Simulation summary

With r2SCAN+rVV10+SOC, we obtain for P1 S3 Zn1 (No. 12) a volume per atom of 19.8 A^3/atom.
Calculations on Ag1 Au1 Y2 (No. 38) with HSE06 (remark: without LO-TO splitting) yield a highest Γ-point phonon frequency of 155 cm^-1.
Calculations on K6O2S (P-31m) with SevenNet-l3i5 (machine-learned potential) yield a volume per atom of 30.3 A^3/atom.
Calculations on O6 Si2 Ti1 (No. 162) with r²SCAN yield a volume per atom of 8.6 A^3/atom.